Calculated properties

At the MACE-MPA-0 (machine-learned potential) level, AgPbLaTeO6 (No. 216) shows a lowest optical phonon at the zone centre (negative if imaginary) of -245.5 cm⁻¹.
At the DFT-r2SCAN level, cubic tungstic oxide shows a lowest optical phonon at the zone centre (negative if imaginary) of -324.7 cm⁻¹.
At the optB88-vdW level, hexagonal-diamond germanium (No. 194) shows a lowest optical phonon at the zone centre (negative if imaginary) of 49.73 cm⁻¹.
At the MACE-MPA-0+D3(BJ) (machine-learned potential) level, ordered In0.5Ga0.5AlS3 (No. 146) shows a lowest optical phonon at the zone centre (negative if imaginary) of 85.01 cm⁻¹.
According to PET-OMAD-S (machine-learned potential), Cu6AlGe (No. 25) has a lowest optical phonon at the zone centre (negative if imaginary) of 105.1 cm⁻¹.
At the PET-OMAD-S (machine-learned potential) level, K2TiAs2 (No. 72) shows a lowest optical phonon at the zone centre (negative if imaginary) of 59.26 cm⁻¹.
At the DFT-PBEsol level, SnZrO3 (No. 160) (+1% biaxial strain in the (0001) plane) shows a lowest optical phonon at the zone centre (negative if imaginary) of 134.0 cm⁻¹, a mean electronic relative permittivity of 6.003, a long-wavelength refractive index (mean over directions) of 2.450 and a birefringence (extraordinary less ordinary index) of -0.105.
According to MACE-MPA-0 (machine-learned potential), ordered Sn0.5Ge0.5O2 (No. 216) has a lowest optical phonon at the zone centre (negative if imaginary) of -148.9 cm⁻¹.
At the DFT-PBE level, NaNdS2 (No. 166) (-1% biaxial strain in the (0001) plane) shows a lowest optical phonon at the zone centre (negative if imaginary) of 110.9 cm⁻¹.
According to DFT-PBEsol, LiMg2Pt (No. 225) (-0.5% biaxial strain in the (001) plane) has a lowest optical phonon at the zone centre (negative if imaginary) of 164.1 cm⁻¹.
According to RPBE, CsCl-type RuSi (Pm-3m) (-3% uniaxial strain along [001]) has a lowest optical phonon at the zone centre (negative if imaginary) of 230.4 cm⁻¹.
According to PET-OMat-S+D3(BJ) (machine-learned potential), Na2CoGaO4 (No. 12) (+2.4% uniaxial strain along [010], other dimensions held) has a lowest optical phonon at the zone centre (negative if imaginary) of 171.3 cm⁻¹.
According to PET-MAD-S 1.6 (machine-learned potential), BaCdBiF (P4/nmm) (+2% uniaxial strain along [001], other dimensions held) has a lowest optical phonon at the zone centre (negative if imaginary) of 42.28 cm⁻¹.
At the PBE+D3(BJ) level, ordered W0.75Mo0.25S2 (No. 187) (-4.5% biaxial strain in the (0001) plane, other dimensions held) shows a lowest optical phonon at the zone centre (negative if imaginary) of 25.44 cm⁻¹, a mean electronic relative permittivity of 12.31 and a long-wavelength refractive index (mean over directions) of 3.509.
According to PET-OMat-S (machine-learned potential), AlSnTe2 (No. 123) (on the lattice of InSnTe2) has a lowest optical phonon at the zone centre (negative if imaginary) of -74.17 cm⁻¹.
At the PET-OMAD-S (machine-learned potential) level, W2MoSi6 (No. 21) (+2% biaxial strain in the (001) plane) shows a lowest optical phonon at the zone centre (negative if imaginary) of 141.7 cm⁻¹.